Simulation summary

interstitial H atom in the vicinity of the a-Al2O3/a-SiO2 interface, depth of 1.5 Å in amorphous SiO2 from interface 2, 1 O neighbor(s) in charge state +1, 1 Al neighbor(s) in charge state -1
functional: TASK
remark: one site in one model; shallow levels aren't counted
stable defect charge at EF − EV = 0, with EV that of a-Al2O3: 1 e
equilibrium charge state at EF = EC in a-Al2O3: -1 e